Calculated properties

AgAuTe (Cmcm) by SevenNet-0 (machine-learned potential) (remark: without LO-TO splitting) => top zone-centre optical mode 163 cm⁻¹